Computed values

With DFT-PBEsol, we obtain for the 180° domain wall on (11-20) in wurtzite ZnSe (the armchair inversion boundary, at +3% biaxial strain across the polar axis) (remark: not checked against measurements) a wall energy of 119.4 mJ/m², a barrier for the whole wall to move one step of 110.1 mJ/m² and a change in polarization across the wall of 110.0 μC/cm².

With RPBE ΔSCF on r2SCAN+rVV10 geometries, we obtain for a surface Mo atom (bonded to 2 O and 10 Mo, and to O of the adsorbate; 1.1 Å below the adsorbate-free surface's top heavy atom; Mo-O 2.03 to 2.09 Å, Mo-Mo 2.67 to 3.15 Å, Mo-adsorbate O 2.27 Å) beside intact adsorbed hexafluoroacetylacetone (enol) on Mo(110), with half a layer of O in threefold hollows (2×1) (coverage 0.89 per nm²) (remark: its lab check passed, but had no case like this; at best metastable, as a reacted form is lower) a core-level Mo 3d5/2 binding energy (from the Fermi level, calibrated to one measured line) of 228.29 eV and a core-level Mo 3d5/2 binding-energy shift (relative to the substrate's own line) of 0.40 eV.

With r2SCAN-D4//PBE0-D3(BJ), we obtain for the gas-phase reaction AsBr2 → AsBr + Br a bond dissociation enthalpy at 298 K of 261.3 kJ/mol.

With harmonic transition-state theory on rev-vdW-DF2, we obtain for the reaction SiCl3CH3* → CH3* + SiCl3* on Si-terminated C49-TiSi2(021) (axes a < c < b) (remark: this method missed its lab check on barriers) a log10 of the forward rate constant in s⁻¹ (200 °C) of -5.7, a log10 of the forward rate constant in s⁻¹ (300 °C) of -2.6, a log10 of the forward rate constant in s⁻¹ (400 °C) of -0.4, a log10 of the backward rate constant in s⁻¹ (300 °C, per site at unit coverages) of -8.3 and a log10 of the reaction probability per collision from the gas (300 °C) of -15.7.

Calculations on the reaction Re(OH)(g) → Re(g) + OH(g) with B2GP-PLYP-D3(BJ)//ωB97X-D3(BJ) (remark: not checked against measurements; includes a large, rough spin-orbit shift) yield a bond dissociation energy at 0 K of 3.56 eV.

With r2SCAN molecular dynamics, we obtain for the recoil ejection of CH3 from the surface of Si(111), with one CH3 on each top Si atom (kick along the outward normal to the group CH3 as a whole, which has 1 C-Si bond to the surface and whose C lies 0.40 Å below the highest atom, 1.15 nm² cell at 0 K, one trajectory after a recoil of 3.687 eV) a largest displacement in the slab (as the CH3 comes clear) of 0.27 Å.

Calculations on interstitial H in amorphous Ga2O3 (180-atom sample no. 8) with hybrid DFT (HSE06) (remark: a learned potential made the glass; not checked against measurements; the RPA puts such levels lower in energy) yield a transition level below conduction band (+1/-1, between each charge's most stable site, counting only the hydride at -1) of -0.12 eV and a transition level below conduction band (+1/-1, between each charge's most stable site) of -0.12 eV.

With r2SCAN+rVV10, we obtain for La on the Zr sublattice at the 180° domain boundary on (100) in polar orthorhombic ZrO2 (Pca2_1, No. 29) (with the tetragonal pattern kept and the polar layers in register, charge -1, defect at (0, 0, 0) of the non-polar parent's cell, one defect per 51 Å² of wall) (remark: not checked against measurements; uncorrected for its images' field, which can attract the wall) a size of its energy difference between the two domains of 0.008 eV.

With LAK on r2SCAN+rVV10 geometries, we obtain for 2H-WSe2 (P63/mmc) with As on 6.25% of the Se sites (2.0×10²¹ cm⁻³) (bulk layered crystal, periodic array of neutral dopants, at the undoped r2SCAN+rVV10 lattice, no spin-orbit coupling) (remark: not checked against measurements) a number of free holes per dopant of 1.

Calculations on the first intermediate in the aqueous cleavage of the Si-N bond of Si(NH2)3-NHSiH3 (a cluster model of silicon nitride) by water (helped by HF) (3 further explicit waters, etchant at 1 mol/L, associative path; at this point: adduct) with B3LYP-D4/C-PCM yield a Si-N distance (bond to the leaving group) of 1.727 Å, a Si-O distance (new bond) of 2.030 Å and an angle between the new bond and the bond to the leaving group of 89 degrees.

Calculations on a substitutional nitrogen impurity at the oxygen site neighboring a substitutional silicon impurity at the gallium site in indium gallium zinc oxide InGaZnO4 (P2/m) (Ga and Zn ordered in rows, charge +2, C1 symmetry, local vibrational mode: the highest of 3, shared by the defect's N and Si) with DFT (r2SCAN) (remark: its lab check passed, but had no case like this) yield a harmonic wavenumber of 913 cm-1, a harmonic wavenumber (³⁰Si in place of ²⁸Si at the defect's Si) of 902 cm-1, a harmonic wavenumber (¹⁵N in place of ¹⁴N at the defect's N) of 903 cm-1 and a harmonic wavenumber (¹⁸O in place of ¹⁶O at an O 1.65 Å from the defect's Si) of 909 cm-1.

Calculations on a Si atom (bonded to 3 H and C) of gaseous methylsilane (SiH3Me) (isolated molecule) with HSE06 ΔSCF on r2SCAN+rVV10 geometries yield a core-level Si 2p3/2 binding energy (from the vacuum level, calibrated to one measured line) of 106.66 eV and a core-level Si 2p3/2 binding-energy shift (relative to Si bonded to 4 H in gaseous SiH4) of -0.44 eV.

Calculations on the loss of CO from Ni(C2H4)(CO)3 to give Ni(C2H4)(CO)2 in the gas phase with ωB97M-V//ωB97X-D3(BJ) (remark: not checked against measurements) yield a bond dissociation energy at 0 K of 0.55 eV.

Calculations on N solute atom at the [001] symmetric tilt Σ5 (210) grain boundary in face-centred cubic Cu (most stable interstitial site, one solute atom per 0.86 nm²) with DFT (r2SCAN) (remark: this method missed its lab check) yield a segregation energy from an interstitial site in bulk Cu (negative if bound) of -0.78 eV.

With rev-vdW-DF2, we obtain for CH3C(O)CHC(CH2)O(ads) → CH3C(O)CHCCH2(ads) + O(ads) on Al3Sc(111) with mixed Al/Sc termination a C-O distance in the transition state (breaking bond) of 1.75 Å, a magnitude of the transition state's imaginary frequency (rigid slab) of 276 cm-1, a net Bader charge on the adsorbate in the transition state of -3.22 e and a zero-point correction to the forward barrier of -0.07 eV.

Calculations on gaseous BCl3⁻ (doublet, anion of: boron trichloride) with ωB97X-D3(BJ) yield a B-Cl distance (center to ligand) of 1.849 Å and a Cl-B-Cl angle of 112 degrees.

With DFT (r2SCAN), we obtain for tetragonal (P42/nmc) Hf0.5Zr0.5O2 with Gd on 12.5% of the cation sites and compensating vacancies on 3.12% of the O sites (clamped to the polar phase's (111) plane at -2% biaxial strain, in its own lowest orientation, one quasi-random Hf14Zr14Gd4O62 cell) (remark: the same calculation in r2SCAN+rVV10 missed its lab check; the tetragonal cell is distorted, and is tetragonal only on average; nearer to cubic than to tetragonal) a mean static permittivity (at fixed strain) of 29.1, a static permittivity normal to the film (at fixed strain, with its fourfold axis at about 55° to the film's normal) of 32.4, a lowest principal static permittivity (at fixed strain) of 25.5, a middle principal static permittivity (at fixed strain) of 28.4 and a highest principal static permittivity (at fixed strain) of 33.5.

Calculations on the gas-phase dissociation Te(OH)(OMe) → Te(OH) + OCH3 with CCSD(T)//ωB97X-D3(BJ) (remark: not checked against measurements) yield a bond dissociation energy at 0 K of 2.45 eV.

Calculations on the gas-phase dissociative electron attachment e⁻ + IrCp(CNMe) → IrCp⁻ + CNMe (CNMe: methyl isocyanide) with B2GP-PLYP-D3(BJ)//ωB97X-D3(BJ) (remark: not checked against measurements; a ground state's spin is unsure) yield a thermochemical threshold energy at 0 K of 1.97 eV.

Calculations on the gas-phase DI channel e⁻ + MgCl(SH) → 2e⁻ + Mg(SH)⁺ + Cl with B2GP-PLYP-D3(BJ)//ωB97X-D3(BJ) (remark: not checked against measurements) yield a thermochemical threshold energy at 0 K of 11.97 eV.

Calculations on W substituting for Si at the (211) twin boundary in C11b WSi2 (one antisite atom per 0.85 nm²) with DFT-PBEsol (remark: not checked against measurements) yield a Rice-Wang change in the work of separation per antisite atom (negative if embrittling) (antisite atom left where the cleavage finds it) of 0.67 eV.

With PBEsol on HSE06 geometries, we obtain for a substitutional germanium impurity at the zirconium site in monoclinic ZrO2 (charge -1, spin 1/2, about C1 symmetry, nucleus: Zr with 7 O at 2.04 to 2.28 Å, 3.65 Å from the atom with the most spin) (remark: this charge is never the stable one; the isotropic part is numerically unsure by about 3 MHz; the isotropic part lacks core polarization) an isotropic ⁹¹Zr hyperfine coupling a of -6.18 MHz.

With hybrid DFT (HSE06), we obtain for fluorine in an interstitial position neighboring fluorine in an interstitial position in hexagonal GaN (in its lowest form at each charge) (remark: not checked against measurements) a transition level above the valence band top at a hydrostatic volume change of -1.5% (-1/-2) of 2.139 eV, a transition level above the valence band top at a hydrostatic volume change of +1.5% (-1/-2) of 2.085 eV, a transition level above the valence band top at -2% biaxial strain in the (001) plane (-1/-2) of 2.178 eV, a transition level above the valence band top at +2% biaxial strain in the (001) plane (-1/-2) of 1.893 eV, a transition level above the valence band top at -1% strain under uniaxial stress along [100] in the most favourable orientation (-1/-2) of 2.085 eV and a transition level above the valence band top at +1% strain under uniaxial stress along [100] in the most favourable orientation (-1/-2) of 2.062 eV.

With r2SCAN-D4/SMD//B3LYP-D4, we obtain for the aqueous cleavage of the Si-O bond of Si((CH2)3NH2)(OH)2-OSiH3 (a cluster model of a low-k film or a silane's monolayer) by F⁻ (3 further explicit waters, etchant at 1 mol/L, associative path) (remark: this method missed its lab check; the change with temperature is unreliable) a log10 of the Eyring rate per bond in s⁻¹ (80 °C, 1 mol/L of etchant) of 1.1.

Calculations on intact Ge–Ge bond close to the GeO2/Ge(001) interface (1.1 Å into the Ge from interface 1, total charge 0, reaction: among the atoms of Ge-Ge + NH3, a step that breaks Ge-Ge, Ge-Ge, Ge-N and N-H and forms Ge-H, Ge-N and Ge-H) with RPBE (remark: one path at one site in one model; not checked against measurements) yield an energy of the initial state relative to the neutral site alone and NH3 in the gas of 0.48 eV and an energy of the final state relative to the neutral site alone and NH3 in the gas of 3.03 eV.

With r2SCAN ΔSCF on r2SCAN+rVV10 geometries, we obtain for an O atom (in CH4InO; bonded to H and In; accepting an H bond from O) of the adsorbed product of the step O-InMe2* + H2O → O-InMe(OH)* + CH4 (earlier: InMe3 binds at O-H and loses Me as CH4) on hydroxylated α-cristobalite SiO2(101) (single silanols, 4.9 OH/nm²) (coverage 0.61 per nm²) (remark: its lab check passed, but had no case like this; the product may have lower forms) a core-level O 1s binding energy (from the vacuum level of the adsorbate-free surface, calibrated to one measured line) of 537.38 eV, a core-level O 1s binding-energy shift (relative to the substrate's own line) of -0.60 eV, an initial-state part of the O 1s shift (relative to the substrate's own line) of -0.57 eV and a final-state (screening) part of the O 1s shift (relative to the substrate's own line) of -0.03 eV.

With one-shot HSE06 on r2SCAN+rVV10 orbitals and geometries, we obtain for a vacuum-separated Hf0.5Zr0.5O2 (101) slab containing 12 cation planes and constructed from the non-centrosymmetric orthorhombic structure (space group Pca2_1) (polar axis c, Hf and Zr in alternate planes, 1×2 cell, with 1 × (O²⁻ added on the positive face and O²⁻ taken off on the negative face) per 74 Å² cell) (remark: not checked against measurements) a surface energy (mean of both faces) of 1.69 J/m², an energy relative to the bulk monoclinic (P21/c) phase of 389.9 meV per cation, an energy of the crystal that it was cut from relative to the bulk monoclinic (P21/c) phase of 66.1 meV per cation, an energy change from the bare film (per pair of charges put on the faces, negative if favorable) of -1.927 eV and a change in ionisation energy from the bare film (from the bulk band edge, mean of both faces) of 0.06 eV.

With r2SCAN+rVV10, we obtain for the reaction Mo(NtBu)2(NMe2)2 → C12H29MoN4* + H* (by C-H scission; Mo(NtBu)2(NMe2)2 = bis(tert-butylimido)bis(dimethylamido)molybdenum) on bare ruthenium(0001) (1.57 nm² cell) (remark: not checked against measurements) a reaction energy (from the separated reactants to the adsorbed products, with the surface annealed) of -4.77 eV.

With ωB97M-V without VV10//ωB97X-D3(BJ), we obtain for gaseous SnEt2Cl2 (name: dichlorodiethyltin) (remark: not checked against measurements) a mean static electronic polarizability of 17.5 Å³.

Calculations on N_O in amorphous In-Zn oxide (In:Zn = 1:1) (at an O site originally bonded to Zn at 1.96 Å, In at 2.02 Å, In at 2.14 Å, Fermi level at the conduction band minimum, against ½N2 and ½O2) with HSE06 (relaxed in HSE06) (remark: a learned potential made the glass; not checked against measurements, and a related check on crystals missed; one site in one model) yield a formation energy (charge +1) of 5.08 eV.

Calculations on an In atom (with a share of the trapped electrons; neighbours O at 2.11, 2.18, 2.35, 2.42 and 2.43 Å; nearest metal Ga at 2.90 Å; 1.76 Å from the defect) at an O vacancy (charge 0; the missing O was bonded to 2 In and 1 Ga; nearest metals Ga at 1.6 Å, In at 1.8 Å, In at 1.9 Å, In at 3.1 Å and Ga at 3.3 Å) in non-crystalline In–Ga–Zn oxide with [In]:[Ga]:[Zn] = 4:2:3 with HSE06 on r2SCAN geometries (remark: such values missed their lab check, which had only other elements; a learned potential made the glass) yield a quadrupole coupling C_Q of ¹¹⁵In of -230 MHz and a field-gradient asymmetry η of 0.83.

Calculations on an N dangling bond (backed by two Si) (charge -1; 3.8 Å into the amorphous Si4O5N2 from the interface; nearest its centre are N at 0.0 Å, Si at 1.6 Å and Si at 1.6 Å) in a stack of Si4O5N2/Si(001) interface with PBEsol on HSE06 geometries (remark: atoms' shifts narrowly missed their lab check; one small model of the interface) yield an initial-state N 1s binding-energy shift caused by the defect (one atom 2.9 Å from the defect's centre, the higher in value of 2 sorts there) of -0.77 eV, an initial-state O 1s binding-energy shift caused by the defect (one atom 3.3 Å from the defect's centre) of -0.66 eV, an initial-state Si 2p binding-energy shift caused by the defect (mean over 2 atoms 3.4 Å from the defect's centre) of -0.71 eV, an initial-state O 1s binding-energy shift caused by the defect (mean over 2 atoms 3.4 Å from the defect's centre) of -0.67 eV, an initial-state Si 2p binding-energy shift caused by the defect (one atom 3.5 Å from the defect's centre) of -0.68 eV and an initial-state Si 2p binding-energy shift caused by the defect (one atom 3.7 Å from the defect's centre) of -0.48 eV.